Simulation summary

## (01$\bar{1}$2) trigonal NaCrTe$_{2}$ surface [P$\bar{3}$m1]
r2SCAN results
surface energy γ: 0.40 J/m2